Task: estimate the r²SCAN result for Br_{Se} (site 2 of 2) in Y5SbSe4 (C2/m) (1 in 20) (remark: doubtful).
Answer: substitution energy E_sub 1.8 eV

Q: What does r2SCAN+SOC give for Sr substituting for La in La2C2N4O (C2/c) (1 in 8)?
A: The substitution energy E_sub is 3.2 eV.

Q: What does PBEsol give for Cu substituting for Ir in MgTaIrZn (F-43m) (1 in 8)?
A: The substitution energy E_sub is 2.0 eV.

Task: estimate the PET-MAD-S 1.6 (machine-learned potential) result for B substituting for Zn in HgZnSe2 (P-4m2) (1 in 8).
Answer: substitution energy E_sub 2.5 eV

Task: estimate the HSE06 result for Bi_{Sb} in Sc4SbTe3 (Cmmm) (1 in 4) (remark: doubtful: it includes the strain energy of another functional's geometry).
Answer: substitution energy E_sub 0.7 eV

Task: estimate the r2SCAN+D4 result for Al_{B} (site 6 of 6) in B6As5Sb (Pm) (1 in 24) (remark: doubtful: it includes the strain energy of another functional's geometry).
Answer: substitution energy E_sub 0.6 eV

Q: What does SevenNet-l3i5 (machine-learned potential) give for Ta_{W} (site 2 of 2) in W2Mo7Pt3 (Pm) (1 in 4) (remark: doubtful: it relaxed to a cell whose proportions differ from the given one's by over 8%)?
A: The substitution energy E_sub is -0.8 eV.

Q: What does PBEsol give for In_{Si} in V2Si2O7 (C2/m) (1 in 6)?
A: The substitution energy E_sub is 3.8 eV.

Q: What does SevenNet-0 (machine-learned potential) give for Bi_{Sn} in Zr6IrSn2 (P-62m) (1 in 6)?
A: The substitution energy E_sub is 0.3 eV.

Q: What does LDA give for Cd_{W} in ReO3-type tungstic oxide (1 in 8) (remark: doubtful: it includes the strain energy of another functional's geometry)?
A: The substitution energy E_sub is 12.7 eV.

Task: estimate the r2SCAN+SOC result for Si_{P} in Al8PAs6Sb (Pmm2) (1 in 4) (remark: doubtful: it includes the strain energy of another functional's geometry).
Answer: substitution energy E_sub 2.5 eV

Q: What does r²SCAN give for P_{N} (site 1 of 2) in Sc2Hf3NbN6 (C2/m) (1 in 18) (remark: doubtful)?
A: The substitution energy E_sub is 3.6 eV.